First-principles data

We ran RPBE on a (100)-oriented surface of TlAs (thallium arsenide) [C2/m, monoclinic] and found that its specific surface energy is 0.00 J m⁻².
When MgCd2Se3 (magnesium cadmium selenide) [Imm2, orthorhombic] is calculated with HSE06, the E_form is -0.98 eV/atom.